Compound & Symmetry & Case & observed & Method & Remark & Result \\
\hline
NiCu3 & C2/m & - & - & r²SCAN+rVV10 & doubtful: the average over energy may be far from the value at the Fermi level itself, and can even change the other way & average DOS within approximately ±0.4 eV of the Fermi level 0.466 states/eV per atom \\
hexagonal La2PdCuGe2 (lanthanum palladium copper germanide) & P-6m2, hexagonal & Si_{Ge} defect (next to 3 Pd), 12.5% Si doping & - & DFT (r2SCAN) & doubtful & average DOS within approximately ±0.4 eV of the Fermi level 0.517 states/eV per atom \\
hexagonal Au-Ag compound Au4Ag7 & P-6m2, hexagonal & V_{Au}^× defect (10-fold site), 33 atoms/cell & - & TM & - & average DOS within approximately ±0.4 eV of the Fermi level 0.286 states/eV per atom \\
MnIn2SnO6 & R-3 & neutral In vacancy, 30-atom cell & - & DFT (PBEsol) & not the ground state & average DOS within approximately ±0.4 eV of the Fermi level 0.103 states/eV per atom; spin polarisation near the Fermi level 89.79 %; total spin moment ms of the cell 11.96 μB; max. atomic spin moment ms 4.292 μB \\
UPTe & I4/mmm & - & ordered moment = 1.4 μB (UGeTe type, for U) & DFT (r2SCAN) & - & average DOS within approximately ±0.4 eV of the Fermi level 0.975 states/eV per atom; spin polarisation near the Fermi level 70.59 %; max. atomic spin moment ms 1.956 μB \\
monoclinic Ti3Ta2C4 (titanium tantalum carbide) & C2/m, monoclinic & - & - & DFT (PBEsol) & - & average DOS within approximately ±0.4 eV of the Fermi level 0.328 states/eV per atom \\
monoclinic La-Zn-Al compound LaZnAl & C2/m, monoclinic & V_{Al}^× defect, 24 atoms/cell & - & hybrid DFT (HSE06) & - & average DOS within approximately ±0.4 eV of the Fermi level 0.485 states/eV per atom \\
NiRh2Al3 & P-3m1 & neutral Ni-on-Rh antisite, 36-atom cell & - & DFT (r2SCAN) & - & average DOS within approximately ±0.4 eV of the Fermi level 0.504 states/eV per atom \\
orthorhombic La-Ni-Ir-Sn compound La2Ni3IrSn4 & C222, orthorhombic & Ga_{Sn} defect (site 2 of 3), 1 of 12 replaced & - & DFT (PBEsol) & - & average DOS within approximately ±0.4 eV of the Fermi level 0.664 states/eV per atom \\
ScNb2Rh9 & P4/mmm & Pt substituting for Rh (site 4 of 4), 11.1% Pt & - & DFT (PBEsol) & - & average DOS within approximately ±0.4 eV of the Fermi level 0.725 states/eV per atom \\
MnFe2Co2Ni7 & P4/mmm & Al substituting for Fe, 1 in 8 & - & DFT (r2SCAN) & - & average DOS within approximately ±0.4 eV of the Fermi level 0.619 states/eV per atom; spin polarisation near the Fermi level -51.53 %; total spin moment ms of the cell 67.73 μB; max. atomic spin moment ms 3.621 μB \\
rhombohedral In3AlAs4 (indium aluminum arsenide) & R-3m, rhombohedral & Al_{In}^× defect (site 1 of 2), 32 atoms/cell & - & DFT (LDA) & - & average DOS within approximately ±0.4 eV of the Fermi level 0.479 states/eV per atom \\
orthorhombic Y7Co2Te2 (yttrium cobalt telluride) & Imm2, orthorhombic & S_{Te} defect (8-fold site), 1 of 6 replaced & - & r²SCAN+rVV10+SOC & - & average DOS within approximately ±0.4 eV of the Fermi level 0.840 states/eV per atom \\
La5In3 & C2/c & - & - & DFT (PBEsol) & - & average DOS within approximately ±0.4 eV of the Fermi level 1.191 states/eV per atom \\
Y5TiN6 & C2/m & P substituting for N (site 1 of 2), 1 in 18 & - & DFT (PBEsol) & - & average DOS within approximately ±0.4 eV of the Fermi level 0.163 states/eV per atom \\
orthorhombic Ge2Si5Sn7 & Imm2, orthorhombic & Bi_{Sn} defect (site 6 of 7), 1 of 14 replaced & - & DFT (PBEsol) & doubtful: it relaxed to a cell whose proportions differ from the given one's by over 8% & average DOS within approximately ±0.4 eV of the Fermi level 0.221 states/eV per atom \\